{"formula": "Pd₄Ag₃", "sg": "Immm", "xc": "HSE", "average volume per atom [Å³ per atom]": 16.0}
{"formula": "Cr₄NiGaS₈", "sg": "I-4m2", "case": "Bi dopant on a S site (BiS) (next to 3 Cr and 1 Ni), 1/16 substitution", "xc": "GGA-PBEsol", "substitutional energy [eV]": 2.60}
{"formula": "PtNi₄", "sg": "I4/m", "case": "(110) surface, 4.0 Å thick", "xc": "rMS-RPBEl", "magnetic moment per atom [μB/atom]": 0.72}
{"formula": "TiCu₂Al", "sg": "Fm-3m", "case": "Ta dopant on a Ti site (TaTi), 1/8 substitution", "xc": "HSE", "remark": "doubtful: it includes the strain energy of another functional's geometry", "substitutional energy [eV]": 1.09}
{"formula": "ordered Ba₀.₅Sr₀.₅ZnSi₀.₅Sn₀.₅", "sg": "P3m1", "case": "(11-20) surface, 6.7 Å thick", "xc": "GGA-PBEsol", "surface energy σ [J/m2]": 0.90}
{"formula": "KNa₂LaCl₆", "sg": "R3", "xc": "HSE", "computed largest Eg near the Fermi energy [eV]": 6.778, "computed gap between the highest occupied and lowest unoccupied levels [eV]": 6.778}
{"formula": "Fe9Co2Pt", "sg": "P4/mmm", "case": "neutral Co vacancy, 24-atom cell, from the pure elements", "xc": "optB88-vdW", "remark": "doubtful: it includes the strain energy of another functional's geometry", "energy of formation [eV]": 1.95}
{"formula": "NiTi₂O₅", "sg": "Cmcm", "case": "neutral O monovacancy (VO) (next to 2 Ni and 2 Ti), 48-site supercell, all Δμ = 0 relative to the elemental phases", "xc": "r²SCAN+rVV10", "energy of formation [eV]": 5.09}
{"formula": "HfPt₂S₆", "sg": "R-3", "case": "2D sheet, 1-layer slab", "xc": "HISS+SOC", "E_vac − E_CBM [eV]": 4.30}
{"formula": "Yb2InGe2", "sg": "P4/mbm", "case": "Cd substituting for In, 1 in 6", "xc": "SOGGA", "remark": "doubtful", "mean density of states in a window of roughly ±0.4 eV centred on EF [states/eV per atom]": 0.457}
{"formula": "Mn7FeB8", "sg": "Cm", "xc": "PET-OMat-S (machine-learned potential)", "ΔEf [eV per atom]": -0.51}
{"formula": "strontium orthostannate", "sg": "P4₂/ncm", "case": "W dopant on a Sn site (WSn), 1/4 substitution", "xc": "optB88-vdW", "cell spin magnetic moment [Bohr magnetons]": 1.938, "largest local spin magnetic moment μ_spin [Bohr magnetons]": 1.334}
{"formula": "Mg2ZrTi", "sg": "P4mm", "case": "(110) surface, 6.3 Å film", "xc": "SCAN+rVV10", "remark": "doubtful: it includes the strain energy of another functional's geometry", "surface energy σ [J/m2]": 1.48}
{"formula": "Fe₃Al₂", "sg": "Fdd2", "case": "(010) surface, 12.3 Å thick", "xc": "HSE", "remark": "doubtful: the cells may differ in a second way, such as a distortion that only some of them made, so their differences needn't come from the stated change", "magnetic moment per atom [μB/atom]": 1.53}
{"formula": "Y-124", "sg": "Cmmm", "case": "Li dopant on a Cu site (LiCu) (site 1 of 2), 25% Li doping", "xc": "r²SCAN+SOC", "mean density of states in a window of roughly ±0.4 eV centred on EF [states/eV per atom]": 0.518}
{"formula": "Al2Si2O7", "sg": "P21/c", "case": "(010) surface, 14.0 Å film", "xc": "LAK", "remark": "doubtful: it includes the strain energy of another functional's geometry", "surface energy σ [J/m2]": 1.25}
{"formula": "ScTi2N2", "sg": "Immm", "xc": "PET-MAD-S 1.6 (machine-learned potential)", "average volume per atom [Å³ per atom]": 12.2}
{"formula": "Ti3SiO8", "sg": "Immm", "xc": "GGA-PBEsol", "G_VRH [GPa]": 123.3, "Young's modulus (Voigt–Reuss–Hill average) [GPa]": 315.7, "Voigt-Reuss-Hill Poisson ratio ν_VRH": 0.280, "isotropic aggregate VP [km s⁻¹]": 9.722, "transverse acoustic velocity vT in polycrystalline form [km s⁻¹]": 5.372, "Debye characteristic temperature from elastic data [K]": 835.4}
{"formula": "thortveitite-type indium disilicate", "xc": "DD-r²SCANH", "computed largest Eg near the Fermi energy [eV]": 6.425, "computed gap between the highest occupied and lowest unoccupied levels [eV]": 6.425}
{"formula": "Mg₂NbRh₄In", "sg": "P4/mmm", "case": "neutral Rh monovacancy (VRh), cell size N_atoms = 32", "xc": "GGA-PBEsol", "mean density of states in a window of roughly ±0.4 eV centred on EF [states/eV per atom]": 0.388}
{"formula": "Zr2MnCu", "sg": "P4/mmm", "case": "(110) surface, 4.5 Å film", "xc": "r²SCAN", "work function [eV]": 3.84}
{"formula": "VRuTe₃", "sg": "R-3", "xc": "BEEF-vdW", "magnetic moment per atom [μB/atom]": 0.33}
{"formula": "CaMg2AsSb", "sg": "P3m1", "case": "(11-20) surface, 9.0 Å film", "xc": "r²SCAN+rVV10", "E_vac − E_CBM [eV]": 3.02}
{"formula": "rubidium", "sg": "I4/mmm", "case": "(001) surface, 16.0 Å thick", "xc": "MS1", "remark": "doubtful: it includes the strain energy of another functional's geometry", "surface energy σ [J/m2]": 0.09}
{"formula": "ordered InP₀.₅Sb₀.₅", "case": "slab cut parallel to the (110) plane, about 9 Å thick, with arsenic in place of the outermost phosphorus", "xc": "GGA-PBEsol", "computed band gap Eg [eV]": 0.92}
{"formula": "Sr₃FeN₃", "sg": "P6₃/m", "case": "neutral Fe monovacancy (VFe), cell size N_atoms = 28", "xc": "r²SCAN", "mean radial shift ⟨Δr⟩ of the defect's first neighbours (negative if inward) [Å]": 0.556, "largest host-atom relaxation distance [Å]": 0.566}
{"formula": "NiGeO₃", "sg": "R-3", "case": "(0001) surface, 18.2 Å thick", "xc": "vdW-DF-cx", "remark": "doubtful: it includes the strain energy of another functional's geometry", "surface energy σ [J/m2]": 1.19}
{"formula": "LiScTi₂O₆", "sg": "Pmc2₁", "xc": "vdW-DF", "remark": "doubtful: it includes the strain energy of another functional's geometry", "ΔEf [eV per atom]": -3.37}
{"formula": "ordered Al₀.₅Ga₀.₅SbO₄", "sg": "P2", "xc": "SevenNet-l3i5 (machine-learned potential)", "average volume per atom [Å³ per atom]": 10.7}
{"formula": "BiTeO4", "sg": "P1", "case": "I substituting for Te (3-fold site), 1 in 8", "xc": "GGA-PBEsol", "remark": "doubtful", "cell spin magnetic moment [Bohr magnetons]": 0.333, "largest local spin magnetic moment μ_spin [Bohr magnetons]": 0.049}
{"formula": "Au₄Al₃", "sg": "I4/mmm", "case": "neutral H interstitial defect (Hᵢ), cell size N_atoms = 35", "xc": "GGA-PBEsol", "mean density of states in a window of roughly ±0.4 eV centred on EF [states/eV per atom]": 0.188}
{"formula": "Sc₆Fe₃Zn₃B₂C", "sg": "C2/m", "xc": "PBEsol+SOC", "mean density of states in a window of roughly ±0.4 eV centred on EF [states/eV per atom]": 0.687, "largest local spin magnetic moment μ_spin [Bohr magnetons]": 0.615, "maximum on-site orbital magnetic moment (absolute value) [Bohr magnetons]": 0.011}